[DD-PBE0] one N atom replacing one O atom in a-InGaZnO4 at a reduced density of 5.24 g/cm³, O site with Ga–O = 1.87 Å and In–O = 2.11, 2.15 Å before defect formation (remark: a learned potential made the glass; not checked against measurements, and a related check on crystals missed; a single hole may be bound too weakly; one site in one model): transition level below conduction band (+1/0) = 1.53 eV, transition level below conduction band (0/-1) = 1.87 eV, transition level above valence band (+1/0) = 2.28 eV, transition level above valence band (0/-1) = 1.94 eV
[r²SCAN] interstitial oxygen in amorphous indium gallium zinc oxide (In:Ga:Zn = 3:1:1), site where the defect of charge 0 relaxes into a peroxide species, one O with Zn and Ga neighbors at 1.97 and 2.04 Å, its partner with In neighbors at 2.09 and 2.19 Å (remark: a learned potential made the glass; not checked against measurements, and a related check on crystals missed; the RPA puts such levels lower in energy; one site in one model): transition level below conduction band (0/-2) = 0.29 eV
[DD-PBE0] N on O's site in amorphous In-Zn oxide (In:Zn = 1:3), at an O site originally bonded to Zn at 1.96 Å, Zn at 1.96 Å, Zn at 1.99 Å, In at 2.18 Å (remark: a learned potential made the glass; not checked against measurements, and a related check on crystals missed; a single hole may be bound too weakly; one site in one model; may include the glass's own relaxation): transition level below conduction band (+1/0) = 1.08 eV, transition level below conduction band (0/-1) = 0.81 eV, transition level above valence band (+1/0) = 1.56 eV, transition level above valence band (0/-1) = 1.83 eV
[HSE06 (relaxed in HSE06)] substitutional nitrogen impurity (N_O) in an amorphous oxide of In and Zn in the atomic ratio 1:1, O site, first coordination shell in the undefected structure: 3 In at 2.08, 2.12, 2.15 Å (remark: a learned potential made the glass; not checked against measurements, and a related check on crystals missed; the RPA puts such levels lower in energy; one site in one model; may include the glass's own relaxation; includes a lasting rearrangement of the glass): transition level below conduction band (+1/-1) = 0.90 eV
[DD-PBE0] interstitial H in amorphous In-Ga-Zn oxide (In:Ga:Zn = 1:4:1), 174-atom sample no. 4 (remark: a learned potential made the glass; not checked against measurements): transition level below conduction band (+1/-1, between each charge's most stable site, counting only the hydride at -1) = -0.35 eV, transition level below conduction band (+1/-1, between each charge's most stable site) = 0.12 eV
[r²SCAN] missing oxygen atom in amorphous In-Ga-Zn oxide with In, Ga and Zn in the atomic ratio 4:2:3, number of atoms: 168, sample index: 5 (remark: a learned potential made the glass; not checked against measurements; the RPA puts such levels lower in energy): transition level below conduction band (+2/0, between each charge's most stable site) = -0.41 eV
[DD-PBE0] interstitial H in amorphous In-Ga oxide (In:Ga = 1:5), 180-atom sample no. 3 (remark: a learned potential made the glass; not checked against measurements): transition level below conduction band (+1/-1, between each charge's most stable site, counting only the hydride at -1) = -0.41 eV, transition level below conduction band (+1/-1, between each charge's most stable site) = -0.23 eV
[HSE] interstitial oxygen in amorphous indium gallium zinc oxide (In:Ga:Zn = 2:3:1), peroxide site, bond lengths at q = 0: O(1)–In 2.13 Å, O(1)–In 2.19 Å, O(2)–Ga 2.00 Å, O(2)–Zn 2.01 Å (remark: a learned potential made the glass; not checked against measurements, and a related check on crystals missed; the RPA puts such levels lower in energy; one site in one model): transition level below conduction band (0/-2) = 0.84 eV
[DD-PBE0] nitrogen-on-oxygen substitutional defect in amorphous indium-gallium-zinc oxide (In:Ga:Zn molar ratio of 3:2:1), O site, original bond lengths Ga–O 1.88 Å, Zn–O 1.98 Å, In–O 2.36 and 2.58 Å (remark: a learned potential made the glass; not checked against measurements, and a related check on crystals missed; one site in one model): transition level below conduction band (+1/-1) = 1.34 eV, transition level above valence band (+1/-1) = 1.92 eV
[HISS] substitutional chlorine impurity (Cl_O) in an amorphous oxide of In and Ga in the atomic ratio 2:1, in place of an O atom that was bonded to four In atoms at 2.16, 2.17, 2.25 and 2.30 Å (remark: a learned potential made the glass; not checked against measurements; one site in one model; may include the glass's own relaxation): transition level below conduction band (+1/-1) = -1.00 eV
[HSE06 (relaxed in HSE06)] interstitial oxygen in amorphous indium gallium zinc oxide (In:Ga:Zn = 10:1:1), site with a peroxide configuration at q = 0, one O bonded to two In (2.09, 2.24 Å), the other to Zn (2.06 Å) and In (2.14 Å) (remark: a learned potential made the glass; not checked against measurements, and a related check on crystals missed; one site in one model; a lower form of another sort isn't counted): transition level below conduction band (0/-1) = 0.31 eV, transition level below conduction band (-1/-2) = 1.31 eV, transition level above valence band (0/-1) = 1.89 eV, transition level above valence band (-1/-2) = 0.89 eV
[r²SCAN] interstitial O in amorphous In-Ga oxide (In:Ga = 3:1), at a site where it rests at charge 0 as a peroxide ion, with O bonded to Ga at 2.07 Å, In at 2.25 Å, In at 2.61 Å, and O bonded to In at 2.05 Å, In at 2.19 Å (remark: a learned potential made the glass; not checked against measurements, and a related check on crystals missed; the RPA puts such levels lower in energy; one site in one model): transition level below conduction band (0/-2) = 0.34 eV